{"compound": "rhombohedral ReSrF6", "space_group": "R-3, rhombohedral", "method": "PBEsol", "remark": "doubtful", "hole effective mass (harmonic mean over directions) [mₑ]": 8.647}
{"compound": "rhombohedral Mg2Be2Se3Te", "space_group": "R3m, rhombohedral", "method": "rSCAN", "hole effective mass (harmonic mean over directions) [mₑ]": 0.425}
{"compound": "NaIBr6", "space_group": "R-3", "method": "HSE06", "remark": "doubtful", "hole effective mass (harmonic mean over directions) [mₑ]": 3.482}
{"compound": "orthorhombic PdRb2F3I", "space_group": "Amm2, orthorhombic", "method": "MGGAC", "remark": "doubtful", "hole effective mass (harmonic mean over directions) [mₑ]": 1.058}
{"compound": "trigonal TiSiC2", "space_group": "P3m1, trigonal", "method": "PBEsol", "hole effective mass (harmonic mean over directions) [mₑ]": 0.323, "modulus of rigidity (Hill average) [GPa]": 77.68, "Young's modulus (Voigt–Reuss–Hill average) [GPa]": 203.7, "C11 [GPa]": 347.6, "C12 [GPa]": 133.5}
{"compound": "rhombohedral ZnMg4O5", "space_group": "R-3m, rhombohedral", "method": "PBEsol", "hole effective mass (harmonic mean over directions) [mₑ]": 1.172, "modulus of rigidity (Hill average) [GPa]": 107.8, "Young's modulus (Voigt–Reuss–Hill average) [GPa]": 265.8, "C11 [GPa]": 327.8, "C12 [GPa]": 90.09}
{"compound": "K2CaCdP2", "space_group": "P-4m2", "method": "SCAN+rVV10", "remark": "doubtful", "hole effective mass (harmonic mean over directions) [mₑ]": 0.913}
{"compound": "trigonal AlInN2", "space_group": "P3m1, trigonal", "method": "PBEsol", "hole effective mass (harmonic mean over directions) [mₑ]": 0.399, "modulus of rigidity (Hill average) [GPa]": 75.63, "Young's modulus (Voigt–Reuss–Hill average) [GPa]": 196.4, "C11 [GPa]": 263.4, "C12 [GPa]": 110.2}
{"compound": "cubic ZrCa6O8", "space_group": "Fm-3m, cubic", "method": "PBEsol", "remark": "doubtful", "hole effective mass (harmonic mean over directions) [mₑ]": 1.382}
{"compound": "Y2S2Te", "space_group": "P-3m1", "method": "r²SCAN-L", "hole effective mass (harmonic mean over directions) [mₑ]": 0.435}
{"compound": "triclinic H2AlI5", "space_group": "P1, triclinic", "method": "r²SCAN+D3(BJ)", "remark": "doubtful", "hole effective mass (harmonic mean over directions) [mₑ]": 1.147}
{"compound": "tetragonal KBSiS4", "space_group": "I-4, tetragonal", "method": "r²SCAN", "remark": "doubtful", "hole effective mass (harmonic mean over directions) [mₑ]": 1.350}
{"compound": "tetragonal Li2RbCsSe2", "space_group": "P4mm, tetragonal", "method": "PBEsol", "hole effective mass (harmonic mean over directions) [mₑ]": 0.872, "modulus of rigidity (Hill average) [GPa]": 12.76, "Young's modulus (Voigt–Reuss–Hill average) [GPa]": 31.86, "C11 [GPa]": 43.53, "C12 [GPa]": 10.02}
{"compound": "cubic RhScLiP", "space_group": "F-43m, cubic", "method": "LDA+SOC", "hole effective mass (harmonic mean over directions) [mₑ]": 0.354}
{"compound": "monoclinic VAlO4", "space_group": "C2/m, monoclinic", "method": "WC", "remark": "doubtful", "hole effective mass (harmonic mean over directions) [mₑ]": 3.256}
{"compound": "orthorhombic PtPdK4H4", "space_group": "Cmmm, orthorhombic", "method": "optB88-vdW", "remark": "doubtful", "hole effective mass (harmonic mean over directions) [mₑ]": 0.472}
{"compound": "cubic BiNa3S4", "space_group": "I-43m, cubic", "method": "PBEsol", "hole effective mass (harmonic mean over directions) [mₑ]": 0.918, "modulus of rigidity (Hill average) [GPa]": 8.59, "Young's modulus (Voigt–Reuss–Hill average) [GPa]": 23.03, "C11 [GPa]": 42.40, "C12 [GPa]": 14.88}
{"compound": "tetragonal CdNaKTe2", "space_group": "I-4m2, tetragonal", "method": "r²SCAN", "hole effective mass (harmonic mean over directions) [mₑ]": 0.591}
{"compound": "Rb2NbSeCl5", "space_group": "I4mm", "method": "LDA", "hole effective mass (harmonic mean over directions) [mₑ]": 1.359}
{"compound": "trigonal AlYSc2N4", "space_group": "P3m1, trigonal", "method": "TASK", "hole effective mass (harmonic mean over directions) [mₑ]": 0.734}
{"compound": "RbGaTe2", "space_group": "I4/mcm", "method": "rVV10", "hole effective mass (harmonic mean over directions) [mₑ]": 0.658}
{"compound": "NaAlZrO4", "space_group": "I-4", "method": "PBEsol", "hole effective mass (harmonic mean over directions) [mₑ]": 3.392, "modulus of rigidity (Hill average) [GPa]": 20.01, "Young's modulus (Voigt–Reuss–Hill average) [GPa]": 51.20, "C11 [GPa]": 67.24, "C12 [GPa]": 26.41}
{"compound": "Zr2SnS6", "space_group": "C2/m", "method": "rVV10", "hole effective mass (harmonic mean over directions) [mₑ]": 0.630, "modulus of rigidity (Hill average) [GPa]": 20.23, "Young's modulus (Voigt–Reuss–Hill average) [GPa]": 51.19, "max. Γ phonon freq. (computed cell) [cm-1]": 324.5, "Poisson's ratio (Voigt–Reuss–Hill average)": 0.265}
{"compound": "tetragonal BaSr3AsBiO", "space_group": "I4mm, tetragonal", "method": "HISS", "hole effective mass (harmonic mean over directions) [mₑ]": 0.322, "modulus of rigidity (Hill average) [GPa]": 28.95, "Young's modulus (Voigt–Reuss–Hill average) [GPa]": 70.50, "C11 [GPa]": 91.12, "C12 [GPa]": 26.84, "C13 [GPa]": 21.17}
{"compound": "orthorhombic Y2Sc3N5", "space_group": "Immm, orthorhombic", "method": "r²SCAN", "hole effective mass (harmonic mean over directions) [mₑ]": 0.365, "modulus of rigidity (Hill average) [GPa]": 144.8, "Young's modulus (Voigt–Reuss–Hill average) [GPa]": 346.9, "Poisson's ratio (Voigt–Reuss–Hill average)": 0.198, "longitudinal sound speed in the polycrystalline material [km s⁻¹]": 8.786}
{"compound": "trigonal Sr2TeCl2", "space_group": "P-3m1, trigonal", "method": "LDA", "remark": "doubtful", "hole effective mass (harmonic mean over directions) [mₑ]": 0.708}
{"compound": "TlSe-type InKS2", "space_group": "I4/mcm, tetragonal", "method": "TASK", "hole effective mass (harmonic mean over directions) [mₑ]": 1.120}
{"compound": "orthorhombic BAl3P3Sb", "space_group": "Amm2, orthorhombic", "method": "PBEsol", "hole effective mass (harmonic mean over directions) [mₑ]": 0.293, "modulus of rigidity (Hill average) [GPa]": 50.26, "Young's modulus (Voigt–Reuss–Hill average) [GPa]": 126.4, "Poisson's ratio (Voigt–Reuss–Hill average)": 0.258, "empirical-model Hv [GPa]": 7.589}
{"compound": "monoclinic SnLi4SiS6", "space_group": "Cm, monoclinic", "method": "r²SCAN+SOC", "remark": "doubtful", "hole effective mass (harmonic mean over directions) [mₑ]": 1.544}
{"compound": "hexagonal Fr6Se2IBr", "space_group": "P-6m2, hexagonal", "method": "AM05", "remark": "doubtful", "hole effective mass (harmonic mean over directions) [mₑ]": 3.909}
{"compound": "monoclinic Mo2WSSe5", "space_group": "Cm, monoclinic", "method": "rVV10", "hole effective mass (harmonic mean over directions) [mₑ]": 0.894, "modulus of rigidity (Hill average) [GPa]": 31.49, "Young's modulus (Voigt–Reuss–Hill average) [GPa]": 78.35, "Poisson's ratio (Voigt–Reuss–Hill average)": 0.244}
{"compound": "Cs2SrPb2Se4", "space_group": "C2/m", "method": "vdW-DF-cx", "hole effective mass (harmonic mean over directions) [mₑ]": 1.026}